Compound & Symmetry & Case & Theory & Remark & Result \\
\hline
KTaO3 & Pm-3m & (211) surface & r2SCAN & - & specific surface energy 1.07 J/m² \\
Ni$_2$Pd$_3$Cu$_2$Ag & P$\bar{4}$m2 & - & r2SCAN & - & theoretical density 10.42 g/cm³; decomposition energy (negative if stable) 107 meV per atom; cohesive energy 4.01 eV atom⁻¹; electronic DOS g(E$_F$) 0.73 per eV per atom \\
GaSb3O6 & P21/c & no spin & r2SCAN+U+rVV10 & - & theoretical density 6.05 g/cm³ \\
DyFe6Ga6 & Immm & - & r2SCAN & - & volume 14.2 A^3/atom \\
BiSc$_3$Te$_6$ & P2/m & - & r2SCAN+rVV10 & - & magnetic moment per atom 0.00 μB per atom \\
Ti$_5$MoC$_2$N$_4$ & P$\bar{3}$m1 & - & r2SCAN & - & bulk modulus B 299 GPa \\
Sc2FeRu & Fm-3m & - & r2SCAN & - & magnetic moment per atom 0.00 μB per atom \\
Cu$_2$Ge$_2$MoTe$_5$ & P2/c & - & r2SCAN+rVV10 & - & formation energy from the elements 0.00 eV atom⁻¹ \\
Cr$_2$O$_3$(PO$_4$) & P1 & - & r2SCAN+U & - & G-modulus 29 GPa; modulus of elasticity 67 GPa \\
PtI$_2$Br$_2$ & Cmmm & - & HSE06 & - & computed E$_g$ (direct) 1.18 eV \\
ScMnC2 & Amm2 & double counting: fixed, bands: r2scan, kelvin: 600 & r2SCAN+DMFT at 600 K with a fixed double counting & - & magnetic-ion character at the poorer band edge in DMFT, set to 0 if gapless or if a wide band determines the gap 0.00 % \\
YBiIrO$_5$ & Pnma & - & r2SCAN+rVV10 & the magnetic order is undecided & magnetic moment per atom 0.02 μB per atom \\
V3Fe3Sn4 & P-3m1 & - & r2SCAN & - & formation energy from the elements 0.02 eV atom⁻¹ \\
LiFeO2 & Pna21 & - & r2SCAN+U & - & magnetic moment per atom 0.00 μB per atom \\
FeNi$_2$Au & Cmcm & - & r2SCAN & - & formation energy from the elements -0.07 eV atom⁻¹ \\
Li$_9$MnFe$_6$(PO$_4$)$_8$ & Pm & - & r2SCAN+U & the magnetic order is undecided & magnetic moment per atom 0.11 μB per atom \\